Simulation summary

Task: estimate the r2SCAN result for WMo2Se2S4 (No. 156) (remark: signs depend on the cell's orientation).
Answer: second-harmonic coefficient (d33) -8.07 pm/V, second-harmonic coefficient (d31) 4.73 pm/V and second-harmonic coefficient (d22) -3.69 pm/V